Simulation summary

Task: estimate the r²SCAN result for Rh2Si (space group Pnma) (Co2Si-type, b < a < c, uniaxial tension along [010], all other stress components relaxed) (remark: past the first instability in r2SCAN).
Answer: distance between the Rh-Rh neighbours that the load stretches most (at 12.5% tensile strain) 3.062 Å, distance between the Rh-Rh neighbours that the load stretches most (at 15% tensile strain) 3.139 Å, distance between the Rh-Rh neighbours that the load stretches most (at 17.5% tensile strain) 3.241 Å, distance between the Rh-Rh neighbours that the load stretches most (at 18.2% tensile strain) 3.280 Å, distance between the Rh-Rh neighbours that the load stretches most (at 18.8% tensile strain) 3.324 Å and distance between the Rh-Rh neighbours that the load stretches most (at 19.4% tensile strain) 3.367 Å